formula  space group  case  method  remark  result
pristine (111) facet of Au  -  ordered monolayer of the alcohol C18H38O (R-OH → RO* + ½ H2, R = octadecyl), 5.49 molecules per nm², 2 per cell  rev-vdW-DF2  not checked against measurements; without the herringbone reconstruction  average reaction energy per adsorbate (uncoated surface and gas as reference, negative = favourable) -0.63 eV; areal reaction energy ΔE/A (uncoated surface and gas as reference, ΔE < 0 favorable) -3.5 eV/nm²; surface work function prior to functionalisation 5.48 eV
monoclinic hafnia  P21/c  Al_Hf-V_O, on the O site with 3 Hf neighbours at a mean 2.08 Å, net spin 0 μB at charge +1 and 1 μB at charge 0  HSE06  from an extrapolated curve; such barriers missed their lab check, and real ones can be far lower  height of the crossing point above the initial-state minimum in the configuration coordinate diagram, electron capture at q = +1 0.02 eV
V_Ga close to the interface of amorphous Al2O3 deposited on amorphous InGaZnO4  -  2.2 Å into the amorphous InGaZnO4 from interface 1  TASK  one site in one model; a metastable level in HSE06; the glass itself may hold the carrier; an unsure charge correction; the same calculation in HSE06 missed its lab check  -2/-3 trap level above the valence band edge of amorphous InGaZnO4 0.79 eV
two adjacent substitutional C atoms on Se sites within the same Se layer of suspended single-layer 2H-WSe2  -  -  r2SCAN+rVV10 + SOC  such values missed their lab check  (0/-) charge transition level above the VBM 0.76 eV; (0/-) charge transition level below the CBM 0.65 eV; vacuum-aligned ε(0/-1) -4.33 eV; (-/2-) charge transition level above the VBM 1.77 eV; (-/2-) charge transition level below the CBM -0.36 eV; vacuum-aligned ε(-1/-2) -3.32 eV
unpassivated Ge(100) reconstructed into asymmetric dimers with p(2×2) periodicity  -  band of the umbrella of CH3 bonded to C (mixed with the wag of CH2 bonded to C and N; 4 modes per cell) at the reacting site after the step Hf(NEtMe)4 → Hf(NEtMe)3* + NEtMe*, 1.3 nm² cell  PBEsol  not checked against measurements; another conformer than in r2SCAN+rVV10; the product may have lower forms  IR intensity per cell with the field normal to the surface 1.0 km/mol
solid Ir(C12H15Si)(cod) (C12H15Si has SMILES C[Si](C)(C)[c-]1ccc2ccccc21)  -  molecular crystal, space group Pbca, 8 formula units per primitive cell, hypothetical packing copied from the Co analogue  PBE0-D4//rev-vdW-DF2  the same calculation in rev-vdW-DF2 missed its lab check on differences between like compounds  static energy of sublimation ΔE_sub, phonons and molecular vibrations excluded 116.5 kJ/mol; ΔH_sub(298 K) estimated as ΔE_static − 2RT 111.5 kJ/mol; D4 term of the sublimation energy excluding zero-point and thermal effects 137.2 kJ/mol
TaSi2  P6222  C trapped at a vacancy of Si, C next to 5 Si and 5 Ta  r2SCAN  rough, from a coarse k-mesh  relaxation volume ΔV_rel -6.6 Å^3
an O vacancy in amorphous Sn-Zn oxide (Sn:Zn = 2:1)  -  mean over sites, Fermi level at the conduction band minimum, against ½O2  HSE06 (relaxed in HSE06)  a learned potential made the glass; not checked against measurements  defect formation energy, q = +2 2.52 eV
a 2-atom Bi cluster on bare NiAl(110)  -  lowest form found, unreacted with the surface  r2SCAN+rVV10  this method missed its lab check  energy released per atom when isolated adatoms aggregate into the cluster (positive if exothermic) 0.10 eV; single-atom removal energy, referenced to an isolated adatom on the surface 0.20 eV; per-atom atomisation energy of the adsorbed cluster into gas-phase atoms, leaving the clean slab 3.46 eV
MgF2(s)  P42/mnm  etch reaction MgF2(s) + CH3SH(g) → MgF(SCH3)(g) + HF(g)  rev-vdW-DF2//r2SCAN+rVV10  only r2SCAN+rVV10 has a lab check's verdict  ΔE_rxn per atom removed (overall reaction) 4.52 eV
amorphous indium gallium zinc oxide with an atomic ratio of In:Ga:Zn = 2:3:1  -  O atom (bonded to 2 In and 1 Zn at 1.85 to 2.16 Å), defect-free, quenched sample 6  HSE06 on r2SCAN geometries  such values missed their lab check; a learned potential made the glass  ¹⁷O quadrupolar coupling constant C_Q 5.37 MHz
hydrogenated amorphous silicon, with 10% H (modelled as H12Si108)  -  reaction Si-Si + H2S → Si-SH + H-Si of one molecule with one Si-Si bond, at one 2.35 Å bond picked for a low transition state, with the attacked Si bonded to 4 Si, and the leaving Si to 4 Si at angles of 99°, 104° and 119° to the bond  transition-state theory on r2SCAN+rVV10  not checked against measurements; a learned potential made the glass; may be several orders of magnitude too high; the highest of 2 saddles; no tunnelling or back reaction  log10 of the rate constant in s⁻¹ from the pre-reaction complex at 25 °C 1.7